DFT results

crystal & symmetry & system & functional & remark & result \\
\hline
SrSc2O4 & Fd-3m & - & HSE06 & - & largest principal value of the lattice thermal conductivity tensor at 300 K (HSE06, phonon BTE) 8.10 W/m-K \\
Cu$_{11}$Y$_6$O$_{24}$ & P-1, no. 2 & - & Boltzmann equation in r²SCAN+U & - & relative contribution of phonon coherences to the lattice thermal conductivity at 300 K (BTE, r2SCAN+U) 4.31 %; mean phonon Γ/ω at 300 K (r2SCAN+U BTE) 0.94 % \\
WLi$_6$N$_4$ & P4$_2$/nmc, no. 137 & - & HSE06+D3 & - & theoretical VBM–CBM gap 4.5 eV \\
Ge$_3$As$_2$O$_9$ & P6$_3$/m, no. 176 & - & r²SCAN+rVV10, harmonic & - & r2SCAN frequency of the lowest optical mode at Γ (negative values denote imaginary frequencies) 48 cm^-1; highest optical phonon frequency at the Gamma point calculated with r2SCAN without LO/TO splitting 933 cm^-1; softest cell-doubling zone-boundary phonon in r2SCAN (imaginary frequencies given as negative) -28 cm^-1; max. imag. phonon freq. (r2SCAN, listed as negative, 0 if none) -28 cm^-1; r²SCAN maximum phonon frequency ω$_{max}$ 953 cm^-1 \\
Sn$_3$PbO$_8$ & P3$_2$21, no. 154 & - & r²SCAN & - & cell volume per atom 17 Å³/atom \\
AlAcO$_3$ & Pm-3m, no. 221 & carriers: holes & HSE06 with spin-orbit coupling where it matters, at 300 K & - & hole density-of-states effective mass (HSE06) 2.41 m_e \\
ZnV$_4$P$_6$O$_{24}$ & P-1, no. 2 & - & r²SCAN+U & - & cell volume per atom 11 Å³/atom \\
Zn$_2$PtTi & Fm-3m, no. 225 & - & r²SCAN, from the optical spectrum & - & intraband plasma frequency 2.90 eV \\
Nb$_2$Cu$_3$O$_8$(112) surface & P-1, no. 2 & - & r²SCAN & - & surface energy per unit area 0.8 J/m^2 \\
Sc3AlB4 & Pmmm & - & r²SCAN & - & electrical resistivity of a square nanowire 8 nm wide at 300 K (r2SCAN, with any SOC correction) 20.3 μΩ·cm; Drude relaxation time at 300 K (r2SCAN, with any spin-orbit correction) 19.8 fs; ρ$_{ph}$(77 K) from Ziman's formula (r2SCAN, with any SOC correction) 0.70 μΩ·cm; ω$_p$ (r2SCAN + SOC correction, if any) 3.94 eV; temperature coefficient of the phonon-limited resistivity at 300 K (r2SCAN, with any spin-orbit correction) 0.502 % per K; r2SCAN electrical resistivity anisotropy ratio (max/min, including any SOC correction) 2.01 \\
GaInZnTe$_4$ & I-4, no. 82 & - & r²SCANh & without LO-TO splitting & highest Γ-point phonon frequency 211 cm^-1 \\
ZnHgS$_2$ & R3m, no. 160 & - & HSE06 & - & net magnetic moment μ 0.0 Bohr magnetons per atom \\